Relaxed structures from a DFT study of P on B's site at the As core of the 90° Shockley partial in BAs (F-43m)

They can include metastable forms and reference structures, such as a clean host or a free molecule. Learned potentials proposed many of the starting structures, and made any amorphous part.

The defect in the dipole's cell (As288B287P), relaxed in r2SCAN:
576
Lattice="16.5858 -16.6472 0.0114 18.557 16.6472 -0.0169 0 0 13.5337" pbc="T T T"
As 17.341 -14.204 0.032
B 19.249 -13.495 0.027
As 13.308 -11.437 0.027
As 19.16 -11.424 0.018
B 15.254 -10.732 0.024
B 21.075 -10.704 0.011
As 9.29 -8.672 0.017
As 15.213 -8.652 0.016
As 21.044 -8.651 0.008
B 17.169 -7.964 0.014
As 17.182 -5.89 0.011
As 22.988 -5.92 0.002
B 24.933 -5.263 0.019
B 7.257 -5.164 0.009
B 13.266 -5.173 0.008
B 19.144 -5.205 0.007
As 24.963 -3.213 0.03
As 30.653 -3.237 0.008
As 7.19 -3.073 0.002
As 13.339 -3.087 0.007
As 19.22 -3.132 0.005
B 3.215 -2.427 0.025
B 15.351 -2.416 0.007
As 32.373 -0.381 -0.001
As 15.564 -0.342 0.019
B 17.546 0.347 0
B 0.993 0.355 0.04
As 17.774 2.419 0.004
As 6.493 2.489 0.006
As 12.058 2.554 0.021
B 19.758 3.111 -0.002
B 32 3.133 0.047
B 13.993 3.177 0.005
As 14.073 5.227 0.005
As 19.889 5.187 -0.008
B 16.017 5.902 0
B 27.857 5.851 0.006
As 10.252 7.977 -0.008
As 16.052 7.962 0.003
As 21.907 7.957 -0.006
B 12.191 8.636 0.014
B 17.993 8.658 -0.002
B 23.872 8.669 0.009
As 12.185 10.673 0.034
As 17.977 10.729 0.001
As 23.857 10.761 0.002
B 14.109 11.365 0.002
B 19.914 11.432 -0.001
As 19.84 13.508 0.003
B 15.95 14.174 0.002
B 26.911 -2.607 0.126
As 2.993 -0.337 0.068
B 6.743 0.395 0.077
As 30.083 2.383 0.069
B 25.878 2.991 0.057
B 11.6 0.571 0.294
As 27.223 -0.624 0.444
B 9.948 0.566 0.99
As 9.324 2.541 1.523
B 10.282 -5.122 1.648
As 10.303 -3.004 1.588
As 29.501 -0.563 1.564
B 7.366 5.967 1.642
As 14.445 -14.213 1.738
B 16.361 -13.498 1.731
As 16.25 -11.426 1.715
As 22.044 -11.397 1.693
B 12.27 -10.778 1.713
B 18.183 -10.729 1.71
As 12.244 -8.667 1.701
As 18.144 -8.658 1.704
As 23.934 -8.651 1.678
B 8.294 -7.961 1.706
B 14.219 -7.966 1.708
B 20.084 -7.963 1.701
B 25.876 -8.005 1.695
As 25.875 -5.978 1.706
As 14.232 -5.872 1.706
As 20.097 -5.9 1.698
As 8.292 -5.835 1.695
B 16.215 -5.194 1.704
B 22.046 -5.221 1.695
As 22.11 -3.155 1.694
As 4.243 -3.099 1.718
As 16.292 -3.115 1.705
B 29.708 -2.591 1.707
B 24.063 -2.493 1.712
B 6.199 -2.362 1.729
B 12.384 -2.353 1.68
B 18.281 -2.429 1.696
As 18.474 -0.356 1.685
As 24.234 -0.409 1.675
B 20.476 0.337 1.657
B 33.244 0.346 1.7
B 14.687 0.364 1.721
As 14.889 2.44 1.698
As 20.741 2.406 1.67
As 3.647 2.455 1.711
B 28.904 2.988 1.731
B 16.849 3.124 1.694
B 22.791 3.071 1.658
B 5.522 3.195 1.689
B 11.173 3.307 1.681
As 28.843 5.123 1.702
As 16.962 5.196 1.69
As 22.864 5.161 1.675
As 11.202 5.31 1.69
B 24.867 5.826 1.693
B 13.139 5.935 1.694
B 18.927 5.889 1.685
As 13.158 7.971 1.704
As 18.965 7.965 1.689
As 24.881 7.954 1.691
B 15.09 8.654 1.697
B 20.924 8.659 1.686
As 15.075 10.707 1.701
As 20.91 10.744 1.69
B 16.995 11.417 1.694
B 22.862 11.462 1.693
As 16.924 13.484 1.694
B 18.833 14.199 1.695
As 18.626 16.289 1.707
B 27.808 -5.331 1.761
As 27.806 -3.309 1.812
As 12.723 -0.283 1.765
B 3.967 0.377 1.771
As 26.762 2.308 1.808
As 6.034 -0.264 1.868
B 26.196 0.279 1.943
As 9.842 -0.236 3.025
B 8.35 3.278 3.247
B 9.403 -2.297 3.288
B 23.299 0.301 3.338
B 30.242 0.31 3.336
As 8.332 5.299 3.312
As 17.35 -14.202 3.417
B 19.255 -13.49 3.414
As 13.292 -11.447 3.404
As 19.16 -11.424 3.401
B 15.246 -10.741 3.403
B 21.078 -10.72 3.392
As 9.283 -8.679 3.397
As 15.209 -8.659 3.397
As 21.042 -8.665 3.389
B 11.254 -7.951 3.387
B 17.167 -7.969 3.395
B 22.973 -7.982 3.376
As 17.182 -5.894 3.392
As 22.974 -5.944 3.385
As 11.258 -5.832 3.368
B 24.915 -5.317 3.391
B 13.254 -5.158 3.397
B 19.143 -5.205 3.389
B 7.309 -5.107 3.395
As 24.927 -3.299 3.397
As 30.644 -3.212 3.419
As 13.307 -3.063 3.404
As 19.22 -3.134 3.385
As 7.297 -2.97 3.391
B 3.197 -2.429 3.401
B 15.337 -2.409 3.4
B 21.184 -2.449 3.381
As 21.345 -0.373 3.362
As 32.284 -0.384 3.357
As 2.975 -0.339 3.419
As 15.546 -0.335 3.434
B 17.556 0.35 3.4
B 1.001 0.358 3.399
B 11.783 0.396 3.438
As 17.788 2.422 3.38
As 23.711 2.36 3.395
As 29.983 2.386 3.403
As 12.017 2.482 3.367
As 6.471 2.558 3.394
B 13.963 3.142 3.383
B 19.785 3.113 3.366
B 31.944 3.119 3.396
As 25.847 5.128 3.422
As 14.059 5.208 3.384
As 19.892 5.192 3.373
B 27.845 5.841 3.396
B 16.008 5.89 3.381
B 21.88 5.875 3.369
B 10.25 5.969 3.374
As 10.252 7.992 3.387
As 16.046 7.953 3.384
As 21.914 7.969 3.374
B 12.196 8.635 3.403
B 17.987 8.654 3.381
B 23.89 8.674 3.378
As 12.191 10.665 3.428
As 17.973 10.725 3.384
As 23.886 10.788 3.377
B 14.104 11.38 3.401
B 19.908 11.427 3.381
As 19.831 13.502 3.382
B 15.941 14.179 3.385
B 26.827 -2.596 3.513
B 25.814 3.008 3.49
B 6.924 0.563 3.694
As 26.512 -0.593 3.815
B 8.568 0.558 4.401
As 24.217 -0.567 4.93
As 9.187 2.522 4.925
As 10.29 -3.003 5.038
B 7.374 5.955 5.029
As 14.405 -14.216 5.105
B 16.337 -13.506 5.105
As 16.241 -11.432 5.096
As 22.042 -11.389 5.092
B 12.288 -10.747 5.093
B 18.177 -10.735 5.092
As 12.257 -8.651 5.08
As 18.138 -8.665 5.088
As 23.939 -8.653 5.064
B 8.29 -7.962 5.087
B 14.225 -7.959 5.086
B 20.077 -7.973 5.081
B 25.875 -7.988 5.087
As 25.874 -5.958 5.096
As 14.239 -5.872 5.082
As 20.087 -5.914 5.081
As 8.29 -5.84 5.082
B 27.808 -5.305 5.128
B 16.219 -5.195 5.082
B 22.03 -5.244 5.075
B 10.275 -5.122 5.064
As 22.077 -3.196 5.074
As 4.223 -3.116 5.081
As 16.301 -3.119 5.082
B 24.017 -2.58 5.073
B 29.66 -2.505 5.098
B 6.158 -2.365 5.08
B 18.288 -2.429 5.077
B 12.335 -2.347 5.117
As 18.483 -0.356 5.082
As 29.477 -0.409 5.075
B 20.462 0.343 5.06
B 33.225 0.347 5.06
B 3.848 0.373 5.123
B 14.567 0.37 5.137
As 14.868 2.439 5.079
As 20.712 2.414 5.066
As 3.646 2.462 5.093
B 16.836 3.12 5.063
B 22.736 3.095 5.061
B 28.956 3.091 5.119
B 5.527 3.215 5.093
B 11.124 3.178 5.056
As 11.174 5.236 5.061
As 16.956 5.194 5.07
As 22.844 5.179 5.069
As 28.884 5.179 5.087
B 13.119 5.9 5.078
B 18.921 5.888 5.064
B 24.842 5.864 5.083
As 13.147 7.948 5.088
As 18.961 7.963 5.069
As 24.87 7.973 5.076
B 15.084 8.637 5.078
B 20.92 8.656 5.067
As 15.075 10.691 5.081
As 20.905 10.739 5.069
B 16.993 11.416 5.076
B 22.853 11.452 5.066
As 16.925 13.489 5.077
B 18.838 14.2 5.076
As 18.635 16.292 5.068
As 27.795 -3.272 5.169
As 5.799 -0.284 5.173
As 12.49 -0.259 5.237
As 26.981 2.353 5.183
B 27.521 0.307 5.339
As 8.675 -0.264 6.404
As 11.273 -5.851 6.749
B 9.136 -2.325 6.662
As 21.411 -0.383 6.722
B 23.459 0.298 6.699
B 30.411 0.307 6.738
As 23.716 2.367 6.732
B 19.724 3.117 6.734
B 8.348 3.258 6.659
As 8.324 5.284 6.716
As 17.339 -14.204 6.797
B 19.249 -13.495 6.793
As 13.297 -11.437 6.788
As 19.16 -11.424 6.785
B 15.248 -10.735 6.788
B 21.075 -10.704 6.778
As 9.285 -8.669 6.782
As 15.21 -8.654 6.781
As 21.044 -8.652 6.774
B 11.261 -7.958 6.768
B 17.166 -7.966 6.779
B 22.98 -7.967 6.758
As 17.18 -5.891 6.777
As 22.986 -5.921 6.768
B 24.932 -5.265 6.786
B 7.256 -5.162 6.772
B 13.265 -5.173 6.773
B 19.143 -5.206 6.773
As 24.958 -3.217 6.796
As 30.642 -3.223 6.772
As 7.19 -3.072 6.767
As 13.338 -3.087 6.772
As 19.218 -3.133 6.771
B 21.189 -2.454 6.763
B 3.215 -2.427 6.79
B 15.35 -2.417 6.77
As 32.357 -0.375 6.762
As 2.992 -0.337 6.834
As 15.561 -0.343 6.781
B 17.54 0.346 6.757
B 0.991 0.355 6.805
B 6.744 0.395 6.844
As 17.755 2.42 6.752
As 30.004 2.382 6.807
As 6.495 2.489 6.773
As 12.058 2.554 6.786
B 25.791 3.035 6.812
B 31.948 3.132 6.793
B 13.993 3.177 6.769
As 14.073 5.226 6.771
As 19.875 5.192 6.757
As 25.846 5.152 6.769
B 10.25 5.947 6.75
B 16.016 5.902 6.765
B 21.863 5.877 6.758
B 27.845 5.854 6.771
As 10.252 7.977 6.759
As 16.052 7.961 6.769
As 21.9 7.966 6.761
B 12.191 8.638 6.781
B 17.992 8.659 6.763
B 23.864 8.682 6.755
As 12.183 10.677 6.802
As 17.977 10.73 6.767
As 23.854 10.769 6.758
B 14.104 11.374 6.766
B 19.914 11.433 6.765
As 19.839 13.509 6.769
B 15.942 14.179 6.767
B 26.897 -2.582 6.885
B 11.6 0.571 7.06
As 27.193 -0.585 7.191
B 9.949 0.566 7.757
As 29.488 -0.551 8.336
As 9.326 2.542 8.291
As 23.934 -8.65 8.444
B 10.285 -5.115 8.413
As 10.304 -3 8.354
B 12.386 -2.351 8.446
As 18.456 -0.361 8.445
As 24.209 -0.429 8.445
B 20.448 0.331 8.419
As 20.656 2.413 8.41
B 22.647 3.067 8.386
B 11.175 3.307 8.449
As 22.84 5.165 8.445
B 24.843 5.9 8.433
B 7.366 5.968 8.409
As 24.862 8 8.442
As 14.423 -14.213 8.489
B 16.346 -13.5 8.486
As 16.246 -11.428 8.478
As 22.044 -11.397 8.46
B 12.274 -10.771 8.477
B 18.18 -10.731 8.475
As 12.247 -8.659 8.467
As 18.141 -8.661 8.47
B 14.22 -7.964 8.473
B 20.082 -7.966 8.466
B 25.876 -8.003 8.462
B 8.295 -7.946 8.471
As 25.874 -5.975 8.473
As 14.232 -5.871 8.471
As 20.092 -5.905 8.465
As 8.293 -5.825 8.459
B 27.804 -5.318 8.525
B 16.213 -5.196 8.469
B 22.042 -5.227 8.46
As 22.099 -3.165 8.461
As 4.243 -3.099 8.483
As 16.287 -3.117 8.47
B 29.701 -2.579 8.474
B 24.054 -2.507 8.477
B 6.2 -2.362 8.495
B 18.272 -2.435 8.461
As 12.724 -0.282 8.53
B 33.237 0.347 8.461
B 3.967 0.377 8.537
B 14.688 0.364 8.486
As 26.753 2.31 8.52
As 14.888 2.44 8.463
As 3.647 2.455 8.476
B 28.898 3.008 8.511
B 16.846 3.124 8.456
B 5.522 3.195 8.455
As 28.847 5.143 8.465
As 16.958 5.196 8.457
As 11.203 5.309 8.457
B 13.14 5.935 8.461
B 18.92 5.89 8.452
As 13.159 7.971 8.471
As 18.963 7.966 8.456
B 15.09 8.654 8.461
B 20.921 8.664 8.454
As 15.075 10.708 8.464
As 20.909 10.747 8.457
B 16.995 11.417 8.459
B 22.862 11.463 8.457
As 16.923 13.485 8.457
B 18.832 14.199 8.46
As 18.622 16.29 8.47
As 27.796 -3.29 8.575
As 6.035 -0.264 8.635
B 26.159 0.285 8.728
As 9.843 -0.235 9.792
B 8.35 3.278 10.014
B 22.972 -7.982 10.143
As 11.27 -5.813 10.135
B 21.147 -2.486 10.146
B 9.405 -2.295 10.055
As 21.28 -0.433 10.123
As 32.291 -0.386 10.123
B 23.201 0.215 10.086
B 30.253 0.303 10.107
As 23.378 2.234 10.08
As 12.021 2.482 10.136
B 19.76 3.114 10.137
As 19.885 5.193 10.142
As 8.332 5.299 10.079
As 25.892 5.403 10.136
B 16.009 5.889 10.149
B 21.872 5.879 10.137
B 10.251 5.969 10.141
As 21.911 7.973 10.143
B 17.988 8.653 10.149
B 23.884 8.687 10.149
As 23.884 10.795 10.147
B 19.908 11.427 10.149
As 19.831 13.502 10.149
B 15.944 14.177 10.149
As 17.343 -14.203 10.177
B 19.25 -13.49 10.176
As 13.295 -11.446 10.17
As 19.158 -11.425 10.167
B 15.247 -10.742 10.168
B 21.077 -10.721 10.158
As 15.208 -8.661 10.164
As 21.041 -8.666 10.156
As 9.313 -8.63 10.166
B 17.163 -7.974 10.161
B 11.276 -7.92 10.154
As 17.175 -5.902 10.159
As 22.973 -5.944 10.152
B 24.915 -5.316 10.159
B 19.131 -5.219 10.156
B 7.309 -5.104 10.163
B 13.261 -5.148 10.164
As 24.927 -3.297 10.166
As 19.199 -3.156 10.151
As 30.648 -3.217 10.179
As 13.311 -3.057 10.172
As 7.297 -2.968 10.158
B 3.198 -2.431 10.168
B 15.338 -2.406 10.167
As 2.974 -0.339 10.184
As 15.545 -0.334 10.201
B 17.551 0.349 10.168
B 0.999 0.357 10.163
B 11.786 0.397 10.206
As 17.776 2.422 10.15
As 30.001 2.38 10.176
As 6.471 2.558 10.161
B 13.969 3.142 10.153
B 31.951 3.119 10.157
As 14.06 5.207 10.152
B 27.9 5.912 10.156
As 10.252 7.993 10.154
As 16.047 7.953 10.151
B 12.195 8.637 10.167
As 12.19 10.668 10.19
As 17.973 10.725 10.15
B 14.105 11.378 10.163
B 26.823 -2.587 10.283
P 25.709 3.066 10.439
B 6.924 0.563 10.461
As 26.517 -0.577 10.607
B 8.568 0.558 11.168
As 24.205 -0.558 11.689
As 9.187 2.522 11.692
As 23.938 -8.653 11.831
As 12.265 -8.644 11.849
B 20.077 -7.974 11.849
As 20.085 -5.915 11.848
B 22.03 -5.246 11.843
B 10.28 -5.117 11.833
As 22.074 -3.198 11.84
As 10.292 -3 11.806
B 24.017 -2.575 11.84
B 6.158 -2.366 11.849
B 18.282 -2.434 11.846
As 29.522 -0.448 11.846
B 20.449 0.329 11.83
B 33.233 0.344 11.828
As 20.687 2.405 11.842
B 16.845 3.12 11.843
B 22.693 3.071 11.82
B 11.125 3.177 11.823
As 11.175 5.236 11.828
As 16.958 5.194 11.841
As 22.858 5.165 11.816
B 13.119 5.9 11.845
B 18.923 5.886 11.837
B 7.373 5.955 11.796
As 18.963 7.962 11.839
B 15.085 8.636 11.844
B 20.921 8.655 11.838
As 15.076 10.689 11.846
As 20.905 10.739 11.838
B 16.994 11.414 11.843
B 22.855 11.448 11.839
As 16.928 13.486 11.842
B 18.84 14.199 11.842
As 18.639 16.291 11.835
As 14.417 -14.218 11.873
B 16.343 -13.506 11.869
As 16.242 -11.432 11.863
As 22.041 -11.389 11.858
B 12.302 -10.74 11.862
B 18.177 -10.735 11.859
As 18.137 -8.665 11.855
B 8.298 -7.95 11.859
B 14.231 -7.955 11.855
B 25.875 -7.987 11.854
As 25.875 -5.957 11.864
As 14.241 -5.869 11.85
As 8.294 -5.832 11.853
B 27.811 -5.307 11.893
B 16.219 -5.195 11.851
As 27.803 -3.276 11.934
As 4.223 -3.118 11.852
As 16.298 -3.119 11.851
B 29.68 -2.528 11.867
B 12.338 -2.345 11.885
As 18.475 -0.359 11.853
As 5.798 -0.285 11.94
B 3.847 0.373 11.89
B 14.571 0.371 11.908
As 14.875 2.439 11.854
As 3.642 2.461 11.858
B 29.081 3.093 11.934
B 5.525 3.215 11.858
As 28.907 5.184 11.86
B 24.854 5.896 11.855
As 13.147 7.949 11.853
As 24.87 7.996 11.855
As 12.493 -0.257 12.005
B 27.599 0.235 12.152
As 27.248 2.244 12.153
As 8.674 -0.265 13.171
B 9.135 -2.325 13.43
B 8.346 3.257 13.425
B 11.263 -7.958 13.537
B 22.98 -7.966 13.526
As 11.274 -5.851 13.517
B 21.191 -2.454 13.53
As 21.417 -0.385 13.488
B 23.472 0.302 13.457
B 30.437 0.299 13.507
As 23.771 2.365 13.464
As 25.872 5.122 13.524
As 8.323 5.283 13.482
B 10.249 5.947 13.517
B 21.881 5.865 13.519
